Computed values

Within HSE06 + spin-orbit coupling, conduction electrons in BaIn2 [#74] is found to have a 300 K Seebeck coefficient when doped to 1e+18 carriers per cubic centimeter of 1 μV K⁻¹, a 300 K Seebeck coefficient when doped to 1e+19 carriers per cubic centimeter of 1 μV K⁻¹, a 300 K Seebeck coefficient when doped to 1e+20 carriers per cubic centimeter of -1 μV K⁻¹ and a 300 K Seebeck coefficient when doped to 1e+21 carriers per cubic centimeter of 0 μV K⁻¹.

CdC10N2H8Br2 [#65] was studied in r²SCAN and r²SCAN+rVV10 (remark: has imaginary modes), where its ε_inf equals 3.26, its n equals 1.81, its n_max − n_min equals 0.343, its below-gap reflectance equals 0.082, its electronic part of the polarisability (α_el) equals 28.9 Å³ per formula unit and its frequency of the highest polar LO mode equals 3205 cm-1.

Within r²SCAN+U and HSE06, CaCoTeO5 [#15] is found to have a frequency of the highest polar LO mode of 796 cm-1.

Within r²SCAN+U, ilmenite-type CoMnO3 (remark: without LO-TO splitting) is found to have a highest phonon wavenumber at q = 0 (without LO–TO splitting) of 666 cm-1.

KSb4F13 [#82] was studied in DFT-r2SCAN (remark: signs depend on the cell's orientation), where its electro-optic tensor element r63 equals 8.75 pm/V, its electro-optic tensor element r13 equals -7.35 pm/V, its electro-optic tensor element r51 equals -5.38 pm/V and its electro-optic tensor element r41 equals -0.57 pm/V.

Conduction electrons in beta-BaZrF6 was studied in HSE06 + spin-orbit coupling (remark: The electrons are so heavy that they may hop rather than move in bands, which the calculation assumes), where its 300 K Seebeck coefficient when doped to 1e+18 carriers per cubic centimeter equals -763 μV K⁻¹, its 300 K Seebeck coefficient when doped to 1e+19 carriers per cubic centimeter equals -564 μV K⁻¹, its 300 K Seebeck coefficient when doped to 1e+20 carriers per cubic centimeter equals -366 μV K⁻¹ and its 300 K Seebeck coefficient when doped to 1e+21 carriers per cubic centimeter equals -168 μV K⁻¹.

Within DFT-r2SCAN, RbC4O2N2H3S [C2/m] is found to have a maximum phonon wavenumber of 3222 cm-1, a highest zone-centre LO frequency of 3222 cm-1, an average phonon frequency of 887 cm-1, a first-moment Debye temperature of 1701 K, a widest phononic band gap of 1344 cm-1 and a zero-point vibrational energy (ZPVE) of 164.9 meV/atom.

Within r²SCAN+rVV10, TlBiPo2 [#166] (300 K) is found to have a κ_L of 1.2 W/m·K, a lattice thermal conductivity κ_pure of isotopically pure material of 1.2 W/m·K, a lattice thermal conductivity κ_L for 100 nm grains of 1.1 W/m·K, a phonon thermal diffusivity of 1.1 mm²/s, an isochoric volumetric heat capacity of 1.12 MJ/(m³ K) and a specific-heat-weighted anharmonic phonon linewidth in percent of frequency of 4.8.